First-principles data

Formula; Symmetry; Method; Remark; Formation energy [eV per atom]; experiment
GePb₂O₆; C222, orthorhombic; DFT (PBEsol); doubtful: it includes the strain energy of another functional's geometry; -0.8; -
barium metasilicate; Amm2, orthorhombic; DFT (PBEsol); -; -2.8; BaSiO3 (orthorhombic, P212121): formation enthalpy = -1608 kJ/mol, or -3.333 eV/atom
AgIn₄; Ccce, orthorhombic; DFT (PBE); -; 0.0; -
MgSnO2; P3m1; DFT-LDA; doubtful: it includes the strain energy of another functional's geometry; -1.8; -